Computed values

formula  case  method  remark  ΔE for moving the solute from an interstitial site in bulk NiAl to the segregation site (negative = downhill) [eV]
H dopant in an interstitial position at the Σ5 [001](210) symmetric tilt grain boundary in NiAl of CsCl type  most stable interstitial segregation site, A = 0.73 nm² per solute atom  DFT-r2SCAN  not checked against measurements  -0.69